First-principles data

Crystal & Space group & Case & expt. & Functional & Remark & Result \\
\hline
NiSO4 & Cmcm & - & ordered moment = 2.1 μB (orthorhombic, for Ni, 4.2 K) & DD-PBE0 & not the ground state & computed widest gap near the Fermi level 5.259 eV; computed gap between filled and empty levels 5.259 eV; largest spin moment on one atom 1.772 μB \\
(001)-oriented BaH$_{4}$O$_{2}$Br$_{2}$ surface & C2/c, monoclinic & 15.2 Å film & - & r2SCAN & - & electron affinity 1.62 eV \\
intermetallic Ti$_{4}$CrGa$_{3}$ & I4/mmm, tetragonal & Ta$_{\mathrm{Ti}}$, 1 in 16 & - & r2SCAN & - & lattice constant a 4.195 Å; lattice constant c 13.70 Å; mean distance from the doped site to its 14 nearest neighbours 2.902 Å; change in volume per atom 0.380 % \\
Ca4YIn5 & P4/mmm & (110) surface, 5.4 Å film & - & r2SCAN & - & work function 3.23 eV \\